| Crystal | Symmetry | System | Theory | Remark | Result |
|---|---|---|---|---|---|
| amorphous hydrogenated silicon carbonitride (a-SiCN:H) containing 39 at.% hydrogen (Si36N22C28H54 model) | - | reaction Si-C + H2O → Si-OH + H-C of one molecule with one Si-C bond, at one 1.85 Å bond picked as typical, with the attacked Si bonded to 1 H, 1 N and 2 C, and the leaving C to 1 H and 3 Si at angles of 106°, 110° and 116° to the bond, in the product | r2SCAN+rVV10 | the glass is a bond-switching model | net Bader charge of the silicon atom under attack 2.90 e; Bader charge q(C) of the leaving atom -1.38 e; Bader charge of the molecule-derived O -1.47 e; Bader charge on the transferred H atom -0.08 e |
| amorphous indium gallium zinc oxide with an atomic ratio of In:Ga:Zn = 2:1:1 | - | O atom (bonded to 2 In, 1 Ga and 1 Zn; 3.07 Å from the defect) at interstitial H (charge -1; as H on metal; nearest metals In at 1.8 Å, In at 1.9 Å, Ga at 2.8 Å, In at 3.4 Å and Ga at 3.5 Å) | r2SCAN | not checked against measurements; a learned potential made the glass; usually not the lowest form at this charge; without the cell's charged background, about 0.2 eV higher per unit of positive charge; with the core hole its sign may differ | ΔE_B(O 1s, initial state) with respect to the pristine-film O average 0.08 eV; initial-state contribution to the O 1s binding energy shift, referenced to the same atom with no defect present 0.36 eV |
| MgO | - | H_i-H_i pair, charge-state-specific ground-state geometry | HSE06 | the pair may not be bound; it may have changed its form; not checked against measurements | charge transition level ε(0/-2) relative to the VBM at -2% biaxial strain in the (001) plane, most favorable defect orientation 6.096 eV |
| ZnO | - | Ag_i center, under the most favourable growth conditions for the dopant, Δμ_Ag = 0 eV relative to the elemental phase | r2SCAN with HSE06 band edges | a lower state may be missing; not checked against measurements | formation energy at the VBM for charge state +1 1.70 eV; midgap formation energy 2.97 eV |
| Si DB (back bonds: 2 Ge, 1 O) near the HfO2/SiO2/Si0.75Ge0.25(001) interface (Si0.75Ge0.25 pseudomorphic to Si) | - | 0.4 Å into the Si0.75Ge0.25 from interface 4, the lower (001) face of Si0.75Ge0.25 against SiO2, total charge 0, reaction: among the atoms of Si-H + HCl, a step that breaks Si-H, O-H and Hf-Cl and forms Si-Cl and H-H | HISS + transition-state theory with a kT/h prefactor | one path at one site in one model; a more direct path may be much lower; the products have a lower arrangement; not checked against measurements | decadic logarithm of the ZPVE-corrected rate constant of the reverse reaction in s⁻¹ at 125 °C -2.2; decadic logarithm of the ZPVE-corrected rate constant of the reverse reaction in s⁻¹ at 400 °C 4.2 |
| (101)-oriented alpha-cristobalite SiO2 with 4.9 Q3 Si-OH surface sites per nm² | - | band of the symmetric In-C stretch of CH3 bonded to In (one mode per cell) at the reacting site after the step O-H* + InMe3 → O-InMe2* + CH4, supercell cross-section 1.6 nm² | r2SCAN+rVV10 | not checked against measurements; the product may have lower forms | per-cell infrared absorption intensity for light polarized normal to the surface 3.9 km/mol |
| one Sc atom on free-standing monolayer 1H-WS2 with one S vacancy in the upper face | - | where it lands from below | r2SCAN+rVV10 | - | Bader charge of Sc 1.43 e; Hirshfeld spin moment of Sc 0.83 μB; total magnetisation 1 μB; d_min(Sc–S) 2.41 Å; d_min(Sc–W) 3.17 Å |
| gaseous AlMe(PH3) | - | name: methyl(phosphine)aluminium | ωB97X-D3(BJ) | - | zero-point energy 1.635 eV |
| gas-phase dissociative ionization e⁻ + Al(NEt2)2 → Al(NEt2) + NEt2⁺ (rearranged) + 2 e⁻ | - | - | r2SCAN-D4//ωB97X-D3(BJ) | not checked against measurements | thermochemical threshold E_th(0 K) 7.28 eV |
| amorphous indium gallium zinc oxide with an atomic ratio of In:Ga:Zn = 5:1:6 | - | In atom (neighbours O at 2.09, 2.10, 2.13, 2.19 and 2.20 Å; nearest metal In at 3.00 Å), undefected host, quenched structure no. 1 | LAK ΔSCF on r2SCAN geometries | not checked against measurements; a learned potential made the glass | ΔE_B(In 3d) with respect to the pristine-film In average 0.16 eV |
| free pair of neutral hydrogen and bromine atoms | - | energetically lowest electronic state obtained | scalar-relativistic r2SCAN | - | E(HOMO) at a distance of 1.2 Å -7.87 eV |
| low-density a-InGaZnO4 model with ρ = 4.75 g·cm⁻³ | - | O atom (neighbours Ga at 1.81 Å (which has 3 O), Zn at 1.94 Å (4 O), In at 2.13 Å (5 O); 3.21 Å from the defect) at an O vacancy holding two H (charge +1; as H2; the missing O was bonded to 2 In, 1 Ga and 1 Zn; nearest metals Zn at 2.2 Å, Ga at 2.3 Å, In at 2.6 Å, In at 2.6 Å and Ga at 3.2 Å) | LAK on r2SCAN geometries | a learned potential made the glass; this form is never the stable one in HSE06 | s-orbital spin population in the atom's PAW sphere 0.003 electrons; spin-up minus spin-down p occupancy of the atom's PAW sphere 0.045 electrons |
| H interstitial near the amorphous HfO2/amorphous Al2O3 interface | - | distance to interface 2 = 2.3 Å, in a-HfO2, CN(O) = 1 at q = +1, CN(Hf) = 2 at q = -1 | r2SCAN | one site in one model; a metastable level in HSE06; the H stays a proton, with its electrons on the stack's own atoms; the same calculation in HSE06 missed its lab check | trap energy E_T − E_V for the +1/0 transition, with respect to the a-HfO2 valence band 4.20 eV |
| wurtzite Al0.75Sc0.25N with Mg on 2.08% of the cation sites and Zr on 2.08% of the cation sites | - | stress-free, one quasi-random Al34Sc12ZrMgN48 cell | r2SCAN | the same calculation in HSE06 missed its lab check | calculated band-gap energy (counting any defect levels) 3.85 eV |
| O_Si defect 5.0 Å beneath the Ni/Si-terminated (010) surface of NiSi | - | off-site relaxation of O, indices for a cell with b < a < c | r2SCAN+rVV10 on rescaled rev-vdW-DF2 geometries | the same calculation in rev-vdW-DF2 missed its lab check on pure metals | E_sub (O from H2O(g) − H2(g), Si to Si(s)) 3.17 eV |
| clean ZrN(100) | - | etch step *NH + HBr(g) → Br (on 1 Zr) + *NH-H (HBr splitting its H-Br bond; once the site has reacted with 1 HBr), 1.36 nm^2 surface supercell | transition-state theory on rev-vdW-DF2//r2SCAN+rVV10 | not checked against measurements; a barrierless path may exist | log10(rate/s⁻¹) per free site, from the gas at 1 Torr and 600 °C 4.4; log10(k/s⁻¹) from the adsorbed state at 25 °C 5.0; log10(k/s⁻¹) from the adsorbed state at 250 °C 8.5; log10(k/s⁻¹) from the adsorbed state at 600 °C 10.3 |
| Pd grown pseudomorphically on the clean TaC(100) surface | - | - | RPBE | the same calculation in r2SCAN+rVV10 missed its lab check on wetting | binding energy per atom of the first monolayer relative to free atoms (positive = bound) 3.01 eV |
| PtSi | Pnma | freestanding 0.56-nm-thick (100)-oriented thin film, 8 atomic layers thick, terminated on each side by Si 0.96 Å above the next Pt plane before relaxation, current in the [001] direction at 300 K | PBEsol + non-self-consistent spin-orbit coupling on rescaled r2SCAN geometries | not checked against measurements | ballistic Landauer conductance per width 3.54 G₀/nm; Sharvin conductance per unit cross section G_Sh/A 0.490 ×10¹⁵ S/m²; ballistic G/A as a fraction of the bulk value 1.26; conductivity ratio σ/σ_bulk assuming equal, constant relaxation times 0.697 |
| sapphire (Al2O3) | - | N_i center, charge +1, spin 1, about C1 symmetry, nucleus: N with 1 O at 1.26 Å and 2 Al at 1.90 to 2.15 Å, part of the defect and with the most spin | HSE06 | a lower, rearranged state exists; the ground state is unsure | ¹⁴N Fermi contact hyperfine constant 19.6 MHz; ¹⁴N anisotropic hyperfine constant b (A∥ = a + 2b) -17.7 MHz; ¹⁴N nuclear quadrupole coupling constant 2.42 MHz; EFG asymmetry parameter η 0.17; integrated spin magnetization in the atom's Voronoi volume 1.142 electrons; s-orbital spin population in the atom's PAW sphere 0.028 electrons |
| wet-etch step in which aqueous HF2⁻ cleaves SiH3-Br at the Si-Br bond | - | 3 additional explicit water molecules, 1 M etchant, associative mechanism | ωB97M-V/SMD//B3LYP-D4 | this method missed its lab check; no saddle was found, so a constrained structure stands in for it; in ωB97M-V/SMD it lies below a neighboring minimum, so is no barrier from that side | Gibbs free energy of the first transition state (Si-F bond formation) relative to the separated reactants at 25 °C 23.9 kJ/mol |
| bare AlN(10-10) | - | band of the rock of CH3 bonded to N (the 3rd highest in wavenumber of 4 such; one mode per cell) at the reacting site after the step SiMe3(NMe2) → SiMe3* + NMe2*, supercell cross-section 0.9 nm² | PBEsol | not checked against measurements; the product may have lower forms | per-cell infrared absorption intensity for light polarized normal to the surface 0.0 km/mol |
| monoclinic P21/c Hf0.5Zr0.5O2 co-doped with La (12.5%) and Nb (12.5%) on the cation sublattice | - | 0 GPa, Hf12Zr12La4Nb4O64 quasirandom supercell, single configuration | r2SCAN+rVV10 | the monoclinic phase is strongly distorted | mean BEC of La 4.31 e; mean BEC of Hf 5.26 e; mean BEC of Zr 5.30 e; mean BEC of Nb 6.18 e; mean BEC of O -2.63 e |
| substitutional Al on an Ga site near the amorphous Al2O3/amorphous InGa3Zn2O8 interface | - | 2.1 Å deep in a-InGa3Zn2O8, measured from interface 1 | TASK | one site in one model; shallow levels aren't counted | Fermi-level-independent charge state in the band gap of amorphous InGa3Zn2O8 0.00 e |
| amorphous HfO2 surface with an OH density of 6.7 nm⁻² | - | reaction O-H* + Hf(NMe2)4 → O-Hf(NMe2)3* + HNMe2 (Hf(NMe2)4 = tetrakis(dimethylamido)hafnium) at a full inhibitor layer of ethanethiol (bound by EtSH + OH* → C2H5S* + H2O; 3.3 per nm²), simulation cell cross-section 1.19 nm² | r2SCAN+rVV10 | not checked against measurements; one patch of a glass that a learned potential made | ΔE_rxn (separated reactants → adsorbed products) -0.87 eV; overall energy change of reaction from isolated reactants to isolated products -1.12 eV |